Computed values

- CeScS3 (Pnma, #62), at T = 300 K: r²SCAN phonon frequency at which cumulative κ_lat reaches 50% of the total 49 cm^-1, phonon frequency at which cumulative κ_lat reaches 90% of the total 212 cm^-1
- CaBi2HfO6 (R3, #146), at T = 300 K: r²SCAN phonon frequency at which cumulative κ_lat reaches 50% of the total 38 cm^-1, phonon frequency at which cumulative κ_lat reaches 90% of the total 143 cm^-1
- Sr2TeF2 (I4/mmm), at 300 K: r²SCAN phonon frequency at which cumulative κ_lat reaches 50% of the total 61 cm^-1, phonon frequency at which cumulative κ_lat reaches 90% of the total 167 cm^-1
- SrAl2Te4 (P4/nbm), at 300 K: r²SCAN+rVV10 phonon frequency at which cumulative κ_lat reaches 50% of the total 37 cm^-1, phonon frequency at which cumulative κ_lat reaches 90% of the total 301 cm^-1
- NbRhGe (F-43m, #216), at T = 600 K: r²SCAN phonon frequency at which cumulative κ_lat reaches 50% of the total 105 cm^-1, phonon frequency at which cumulative κ_lat reaches 90% of the total 183 cm^-1
- FePS (Pmn21, #31), at T = 600 K: r²SCAN phonon frequency at which cumulative κ_lat reaches 50% of the total 164 cm^-1, phonon frequency at which cumulative κ_lat reaches 90% of the total 283 cm^-1
- NiCrTiS4 (Imma, #74), at T = 300 K: r²SCAN phonon frequency at which cumulative κ_lat reaches 50% of the total 54 cm^-1, phonon frequency at which cumulative κ_lat reaches 90% of the total 145 cm^-1
- CsTlY2S4 (P-6m2), at 300 K: r²SCAN+rVV10 phonon frequency at which cumulative κ_lat reaches 50% of the total 77 cm^-1, phonon frequency at which cumulative κ_lat reaches 90% of the total 152 cm^-1